Computed values

* ZnInGaO4 in R3m, P on Zn's site, ordered model, charge +3, no free-carrier scattering, 1e20 defects/cm³, averaged over directions: r2SCAN + T-matrix and Boltzmann transport (remark: this method missed its lab check on dopants that give free carriers; the defect's scattering is probably a little low; the real, disordered material conducts heat much less well) lattice thermal conductivity at 300 K with a boundary scattering length of 20 nm 4.26 W/m-K, lattice thermal conductivity at 300 K with a boundary scattering length of 100 nm 6.64 W/m-K, lattice thermal conductivity at 300 K with a boundary scattering length of 1000 nm 10.9 W/m-K
* α-Ga2O3, Fe_Ga center, neutral, 5 unpaired electrons, 1e20 defects/cm³: PBEsol (partly with r2SCAN force constants) + T-matrix and Boltzmann transport (remark: the same calculation in r2SCAN missed its lab check; leaves out scattering by the defect's spin or reorientation) κ_L (⊥ c, 300 K) 15.0 W/m-K, phonon thermal conductivity parallel to the c-axis at T = 300 K 15.5 W/m-K
* zinc blende SiC, Ni_C center, neutral: HSE06 (partly with r2SCAN force constants) + T-matrix and Boltzmann transport (remark: the same calculation in r2SCAN missed its lab check; may not be converged in the phonon mesh; rough, as it's largely extrapolated to long waves; from a small supercell, whose images affect the defect strongly) lattice thermal conductivity (LTC) with 1 × 10^21 defects/cm^3 at T = 300 K 41.5 W/m-K
* zinc blende AlP in F-43m, Sb_Al center, neutral, 1e20 defects/cm³: r2SCAN + T-matrix and Boltzmann transport (remark: this method missed its lab check) κ_L (300 K, defect mass perturbation only) 46.3 W/m-K, lattice thermal conductivity κ_L at 300 K including only the force-constant perturbation of the defect 37.7 W/m-K
* cubic diamond (C), Cr_C center, neutral, 2 unpaired electrons: r2SCAN + T-matrix and Boltzmann transport (remark: this method missed its lab check; leaves out scattering by the defect's spin or reorientation; rough, as it's largely extrapolated to long waves) lattice thermal conductivity (LTC) with 1 × 10^21 defects/cm^3 at T = 300 K 176 W/m-K
* cubic MgO in Fm-3m, N_i center, charge -1, no free-carrier scattering: PBEsol (partly with r2SCAN force constants) + T-matrix and Boltzmann transport (remark: the same calculation in r2SCAN missed its lab check on dopants that give free carriers; the defect's scattering is probably a little low; rough, as an atom is too loosely held to be harmonic) lattice thermal conductivity (LTC) with 1 × 10^17 defects/cm^3 at T = 300 K 54.2 W/m-K, κ_lat(300 K) at a defect concentration of 1×10¹⁸ cm⁻³ 53.6 W/m-K, phonon thermal conductivity at 300 K and a defect density of 1 × 10¹⁹ cm⁻³ 49.4 W/m-K, lattice thermal conductivity κ_L (300 K, 1e20 defects/cm³) 32.5 W/m-K, lattice thermal conductivity (LTC) with 1 × 10^21 defects/cm^3 at T = 300 K 9.76 W/m-K
* diamond-cubic Ge in Fd-3m, Be on Ge's site, charge -2, no free-carrier scattering, 1e20 defects/cm³: HSE06 (partly with r2SCAN force constants) + T-matrix and Boltzmann transport (remark: the same calculation in r2SCAN missed its lab check on dopants that give free carriers; from a small supercell, whose images affect the defect strongly) lattice thermal conductivity at 300 K with a boundary scattering length of 20 nm 7.50 W/m-K, lattice thermal conductivity at 300 K with a boundary scattering length of 100 nm 15.6 W/m-K, lattice thermal conductivity at 300 K with a boundary scattering length of 1000 nm 28.8 W/m-K
* zinc blende AlAs, Sb_Al center, neutral, 1e20 defects/cm³: r2SCAN + T-matrix and Boltzmann transport (remark: this method missed its lab check) κ_L (300 K, defect mass perturbation only) 41.0 W/m-K, lattice thermal conductivity κ_L at 300 K including only the force-constant perturbation of the defect 26.9 W/m-K